Calculations on ordered Y2Se0.5S1.5Te (C2) with LDA (remark: doubtful: it includes the strain energy of another functional's geometry) yield an enthalpy of mixing ΔH_mix from the Immm end members Y2Se2Te and Y2S2Te of 4.001 meV atom⁻¹.